Simulation summary

r2SCAN+rVV10 gives Ta_3 cluster on Si(100)-(2×1) with H on both dimer atoms, one apiece (minimum-energy geometry found, adsorbate–surface reaction allowed) (remark: this method missed its lab check; it reacts with the surface, and a lower structure may well be missing) a cluster binding energy per atom vs. separated adatoms on the surface (positive = bound) of 1.53 eV, an energy per atom above the bulk-metal reference of 1.86 eV and a cluster binding energy per atom with respect to atoms in vacuum (> 0 if bound) of 6.45 eV. RPBE gives the TiN(100)-supported In_3 cluster (bare support) (lowest total energy among the structures sampled, no cluster-surface reaction) (remark: the same calculation in r2SCAN+rVV10 missed its lab check) a cluster binding energy per atom vs. separated adatoms on the surface (positive = bound) of 0.43 eV, a detachment energy of one atom to an isolated adatom of 0.59 eV and a cluster binding energy per atom with respect to atoms in vacuum (> 0 if bound) of 1.56 eV.